Computed values

With HSE06 (relaxed in HSE06), we obtain for interstitial H in amorphous In-Ge oxide (In:Ge = 5:1) (remark: a learned potential made the glass; not checked against measurements; the RPA puts such levels lower in energy) a standard deviation across samples of the (+1/-1) charge transition level, using the most stable site for each charge state (hydride only for charge -1) of 0.16 eV.